[r2SCAN+rVV10] p(2×2)-O/Ir(111) (0.25 ML, fcc hollow), surface O atom (bonded to 2 Ir, and to Ru of the adsorbate; 0.4 Å above the adsorbate-free surface's top heavy atom) beside the adsorbed product of the step Ru(EtCp)2 → Ru(EtCp)* + EtCp*, surface coverage 0.98 nm⁻² (remark: the product may have lower forms): smallest bond length d(O–Ir) = 2.05 angstrom, length of the longest oxygen–iridium bond = 2.11 angstrom, surface–adsorbate O–Ru bond length = 2.01 angstrom